surface of HO–Si(O)(O)–Si–NH₂ dimers at a strain of +1% / PBE / strain and steric energy: 0.48 eV per dimer